Computed values

According to PBEsol+D3(BJ), BaPb2Br5Cl (space group Cm) (remark: doubtful: it includes the strain energy of another functional's geometry) has a formation energy per atom of -1.57 eV per atom.